Relaxed structures from a DFT study of W (Pm-3n); A15 structure, in tension along [110]

They can include metastable forms, forms that only their symmetry keeps from distorting, and reference structures, such as a clean host or a free molecule. Many lattices were held, and may come from another functional.

The crystal (W), relaxed in r2SCAN with its tensile strain held at 1% and its other strains free:
{"group": "Cccm", "cell": {"a": 7.105, "b": 7.214, "c": 5.045}, "sites": [["W", "4b", 0, 0.5, 0.25], ["W", "4e", 0.25, 0.25, 0], ["W", "8l", 0.1248, 0.1252, 0.5]]}

The crystal (W), relaxed in r2SCAN with its tensile strain held at 2.5% and its other strains free:
{"group": "Cccm", "cell": {"a": 7.051, "b": 7.321, "c": 5.036}, "sites": [["W", "4b", 0, 0.5, 0.25], ["W", "4e", 0.25, 0.25, 0], ["W", "8l", 0.1245, 0.1254, 0.5]]}

The crystal (W), relaxed in r2SCAN with its tensile strain held at 5% and its other strains free:
{"group": "Cccm", "cell": {"a": 6.967, "b": 7.5, "c": 5.02}, "sites": [["W", "4b", 0, 0.5, 0.25], ["W", "4e", 0.25, 0.25, 0], ["W", "8l", 0.1241, 0.1258, 0.5]]}

The crystal (W), relaxed in r2SCAN with its tensile strain held at 7.5% and its other strains free:
{"group": "Cccm", "cell": {"a": 6.891, "b": 7.679, "c": 5.004}, "sites": [["W", "4b", 0, 0.5, 0.25], ["W", "4e", 0.25, 0.25, 0], ["W", "8l", 0.1241, 0.1258, 0.5]]}

The crystal (W), relaxed in r2SCAN with its tensile strain held at 10% and its other strains free:
{"group": "Cccm", "cell": {"a": 6.829, "b": 7.857, "c": 4.984}, "sites": [["W", "4b", 0, 0.5, 0.25], ["W", "4f", 0.25, 0.25, 0.5], ["W", "8l", 0.1243, 0.1256, 0]]}

The crystal (W), relaxed in r2SCAN with its tensile strain held at 12.5% and its other strains free:
{"group": "Cccm", "cell": {"a": 6.767, "b": 8.036, "c": 4.963}, "sites": [["W", "4b", 0, 0.5, 0.25], ["W", "4f", 0.25, 0.25, 0.5], ["W", "8l", 0.1247, 0.1254, 0]]}

The crystal (W), relaxed in r2SCAN with its tensile strain held at 15% and its other strains free:
{"group": "Cccm", "cell": {"a": 6.707, "b": 8.214, "c": 4.942}, "sites": [["W", "4b", 0, 0.5, 0.25], ["W", "4e", 0.25, 0.25, 0], ["W", "8l", 0.1258, 0.1245, 0.5]]}

The crystal (W), relaxed in r2SCAN with its tensile strain held at 17.5% and its other strains free:
{"group": "Cccm", "cell": {"a": 6.635, "b": 8.393, "c": 4.922}, "sites": [["W", "4b", 0, 0.5, 0.25], ["W", "4f", 0.25, 0.25, 0.5], ["W", "8l", 0.127, 0.1235, 0]]}

The crystal (W), relaxed in r2SCAN with its tensile strain held at 22.5% and its other strains free:
{"group": "Cccm", "cell": {"a": 6.484, "b": 8.75, "c": 4.887}, "sites": [["W", "4b", 0, 0.5, 0.25], ["W", "4e", 0.25, 0.25, 0], ["W", "8l", 0.1299, 0.1203, 0.5]]}

The crystal (W), relaxed in r2SCAN with its tensile strain held at 25% and its other strains free:
{"group": "Cccm", "cell": {"a": 6.396, "b": 8.928, "c": 4.876}, "sites": [["W", "4b", 0, 0.5, 0.25], ["W", "4e", 0.25, 0.25, 0], ["W", "8l", 0.1314, 0.1181, 0.5]]}

The crystal (W), relaxed in r2SCAN with its tensile strain held at 20% and its other strains free:
{"group": "Cccm", "cell": {"a": 6.563, "b": 8.571, "c": 4.903}, "sites": [["W", "4b", 0, 0.5, 0.25], ["W", "4e", 0.25, 0.25, 0], ["W", "8l", 0.1284, 0.122, 0.5]]}

The crystal (W), relaxed in PBEsol with its tensile strain held at 1% and its other strains free:
{"group": "Cccm", "cell": {"a": 7.077, "b": 7.187, "c": 5.026}, "sites": [["W", "4b", 0, 0.5, 0.25], ["W", "4e", 0.25, 0.25, 0], ["W", "8l", 0.1249, 0.1251, 0.5]]}

The crystal (W), relaxed in PBEsol with its tensile strain held at 2.5% and its other strains free:
{"group": "Cccm", "cell": {"a": 7.022, "b": 7.294, "c": 5.017}, "sites": [["W", "4b", 0, 0.5, 0.25], ["W", "4f", 0.25, 0.25, 0.5], ["W", "8l", 0.1248, 0.1252, 0]]}

The crystal (W), relaxed in PBEsol with its tensile strain held at 5% and its other strains free:
{"group": "Cccm", "cell": {"a": 6.94, "b": 7.472, "c": 5.0}, "sites": [["W", "4b", 0, 0.5, 0.25], ["W", "4f", 0.25, 0.25, 0.5], ["W", "8l", 0.1246, 0.1253, 0]]}

The crystal (W), relaxed in PBEsol with its tensile strain held at 7.5% and its other strains free:
{"group": "Cccm", "cell": {"a": 6.864, "b": 7.65, "c": 4.982}, "sites": [["W", "4b", 0, 0.5, 0.25], ["W", "4f", 0.25, 0.25, 0.5], ["W", "8l", 0.1247, 0.1252, 0]]}

The crystal (W), relaxed in PBEsol with its tensile strain held at 10% and its other strains free:
{"group": "Cccm", "cell": {"a": 6.795, "b": 7.828, "c": 4.963}, "sites": [["W", "4b", 0, 0.5, 0.25], ["W", "4e", 0.25, 0.25, 0], ["W", "8l", 0.125, 0.125, 0.5]]}

The crystal (W), relaxed in PBEsol with its tensile strain held at 12.5% and its other strains free:
{"group": "Cccm", "cell": {"a": 6.731, "b": 8.005, "c": 4.941}, "sites": [["W", "4b", 0, 0.5, 0.25], ["W", "4f", 0.25, 0.25, 0.5], ["W", "8l", 0.1256, 0.1246, 0]]}

The crystal (W), relaxed in PBEsol with its tensile strain held at 15% and its other strains free:
{"group": "Cccm", "cell": {"a": 6.667, "b": 8.183, "c": 4.92}, "sites": [["W", "4b", 0, 0.5, 0.25], ["W", "4e", 0.25, 0.25, 0], ["W", "8l", 0.1267, 0.1236, 0.5]]}

The crystal (W), relaxed in PBEsol with its tensile strain held at 17.5% and its other strains free:
{"group": "Cccm", "cell": {"a": 6.598, "b": 8.361, "c": 4.898}, "sites": [["W", "4b", 0, 0.5, 0.25], ["W", "4e", 0.25, 0.25, 0], ["W", "8l", 0.128, 0.1225, 0.5]]}

The crystal (W), relaxed in PBEsol with its tensile strain held at 22.5% and its other strains free:
{"group": "Cccm", "cell": {"a": 6.436, "b": 8.717, "c": 4.866}, "sites": [["W", "4b", 0, 0.5, 0.25], ["W", "4e", 0.25, 0.25, 0], ["W", "8l", 0.1309, 0.1192, 0.5]]}

The crystal (W), relaxed in PBEsol with its tensile strain held at 25% and its other strains free:
{"group": "Cccm", "cell": {"a": 6.353, "b": 8.895, "c": 4.855}, "sites": [["W", "4b", 0, 0.5, 0.25], ["W", "4f", 0.25, 0.25, 0.5], ["W", "8l", 0.132, 0.1176, 0]]}

The crystal (W), relaxed in PBEsol with its tensile strain held at 20% and its other strains free:
{"group": "Cccm", "cell": {"a": 6.52, "b": 8.539, "c": 4.882}, "sites": [["W", "4b", 0, 0.5, 0.25], ["W", "4e", 0.25, 0.25, 0], ["W", "8l", 0.1294, 0.1209, 0.5]]}

The crystal (W), relaxed in RPBE with its tensile strain held at 1% and its other strains free:
{"group": "Cccm", "cell": {"a": 7.172, "b": 7.282, "c": 5.092}, "sites": [["W", "4b", 0, 0.5, 0.25], ["W", "4e", 0.25, 0.25, 0], ["W", "8l", 0.1249, 0.1251, 0.5]]}

The crystal (W), relaxed in RPBE with its tensile strain held at 2.5% and its other strains free:
{"group": "Cccm", "cell": {"a": 7.117, "b": 7.39, "c": 5.083}, "sites": [["W", "4b", 0, 0.5, 0.25], ["W", "4e", 0.25, 0.25, 0], ["W", "8l", 0.1247, 0.1253, 0.5]]}

The crystal (W), relaxed in RPBE with its tensile strain held at 5% and its other strains free:
{"group": "Cccm", "cell": {"a": 7.036, "b": 7.571, "c": 5.066}, "sites": [["W", "4b", 0, 0.5, 0.25], ["W", "4e", 0.25, 0.25, 0], ["W", "8l", 0.1244, 0.1256, 0.5]]}

The crystal (W), relaxed in RPBE with its tensile strain held at 7.5% and its other strains free:
{"group": "Cccm", "cell": {"a": 6.959, "b": 7.751, "c": 5.05}, "sites": [["W", "4b", 0, 0.5, 0.25], ["W", "4e", 0.25, 0.25, 0], ["W", "8l", 0.1244, 0.1255, 0.5]]}

The crystal (W), relaxed in RPBE with its tensile strain held at 10% and its other strains free:
{"group": "Cccm", "cell": {"a": 6.892, "b": 7.931, "c": 5.031}, "sites": [["W", "4b", 0, 0.5, 0.25], ["W", "4e", 0.25, 0.25, 0], ["W", "8l", 0.1247, 0.1253, 0.5]]}

The crystal (W), relaxed in RPBE with its tensile strain held at 12.5% and its other strains free:
{"group": "Cccm", "cell": {"a": 6.83, "b": 8.111, "c": 5.009}, "sites": [["W", "4b", 0, 0.5, 0.25], ["W", "4e", 0.25, 0.25, 0], ["W", "8l", 0.1252, 0.1249, 0.5]]}

The crystal (W), relaxed in RPBE with its tensile strain held at 15% and its other strains free:
{"group": "Cccm", "cell": {"a": 6.767, "b": 8.292, "c": 4.988}, "sites": [["W", "4b", 0, 0.5, 0.25], ["W", "4e", 0.25, 0.25, 0], ["W", "8l", 0.1262, 0.1242, 0.5]]}

The crystal (W), relaxed in RPBE with its tensile strain held at 17.5% and its other strains free:
{"group": "Cccm", "cell": {"a": 6.699, "b": 8.472, "c": 4.967}, "sites": [["W", "4b", 0, 0.5, 0.25], ["W", "4e", 0.25, 0.25, 0], ["W", "8l", 0.1277, 0.123, 0.5]]}

The crystal (W), relaxed in RPBE with its tensile strain held at 22.5% and its other strains free:
{"group": "Cccm", "cell": {"a": 6.542, "b": 8.832, "c": 4.932}, "sites": [["W", "4b", 0, 0.5, 0.25], ["W", "4f", 0.25, 0.25, 0.5], ["W", "8l", 0.1307, 0.1197, 0]]}

The crystal (W), relaxed in RPBE with its tensile strain held at 25% and its other strains free:
{"group": "Cccm", "cell": {"a": 6.453, "b": 9.013, "c": 4.923}, "sites": [["W", "4b", 0, 0.5, 0.25], ["W", "4e", 0.25, 0.25, 0], ["W", "8l", 0.132, 0.1178, 0.5]]}

The crystal (W), relaxed in RPBE with its tensile strain held at 20% and its other strains free:
{"group": "Cccm", "cell": {"a": 6.623, "b": 8.652, "c": 4.949}, "sites": [["W", "4b", 0, 0.5, 0.25], ["W", "4e", 0.25, 0.25, 0], ["W", "8l", 0.129, 0.1215, 0.5]]}
